Calculated properties

formula & theory & remark & formation energy (reference species: SiH₄(g), H₂(g)) [eV] \\
\hline
SiH₃SiH₂ on Ru(101̄5) & RPBE//rev-vdW-DF2 & the same calculation in rev-vdW-DF2 missed its lab check; an adsorbate has partly split; some starts fell apart, so it may be short-lived & -2.91 \\